r2SCAN+rVV10 on rev-vdW-DF2 geometries gives an ordered monolayer of the phosphonic acid C11H26NO3P (R-PO(OH)2 → RPO3H* + H*, R = 11-aminoundecyl, H* on a surface anion) on bare (111)-oriented Cu2O surface (packing density 4.84 molecules/nm², 3 per supercell) (remark: this kind of calculation missed its lab check; such changes were mostly too negative; a non-stoichiometric surface may be more stable; not every molecule is bonded to the surface; protons moved, so the layer isn't quite the equation's product; includes a rearrangement of the surface) a coating-induced vacuum level shift without band bending of -1.61 eV. scalar-relativistic r2SCAN gives a pair of neutral O and Rb atoms in vacuum (lowest-energy electronic solution found, classical scattering integral over the repulsive part of the pair potential, energy as ECM) (remark: not checked against measurements) a momentum-transfer cross section at 100 eV of 2.62 Å², a momentum-transfer cross section at 300 eV of 1.59 Å², a momentum-transfer cross section at 1000 eV of 0.756 Å² and a momentum-transfer cross section at 3000 eV of 0.335 Å². ωB97X-D3(BJ) gives gaseous MoCl4I⁻ (triplet, anion of: tetrachloroiodomolybdenum) a Hirshfeld charge q(Mo) of 0.48 e, a least positive Hirshfeld charge at a single Cl center of -0.38 e, a maximum Cl partial atomic charge (Hirshfeld) of -0.23 e, a Hirshfeld charge q(I) of -0.40 e, an unpaired spin population on molybdenum from Hirshfeld analysis of 1.64 and a lowest Hirshfeld spin population among the chlorine atoms of 0.05. DD-r2SCAN predicts that Au at a substitutional site paired with an interstitial H atom (Au_Si–H_i) in silicon (Si) (total spin moment of 1 μB in the +1 charge state and 2 μB in the 0 charge state) (remark: the spin is unsure; such values missed their lab check) has a vertical transition energy for radiative electron capture, initial charge state +1 of 0.87 eV, a vertical photoionization energy for electron emission from charge state 0 of 1.03 eV, a vertical optical emission energy, defect to valence band, charge 0 before capture of 0.12 eV and an E_abs for hole photoemission to the valence band from q = +1 (vertical) of 0.28 eV.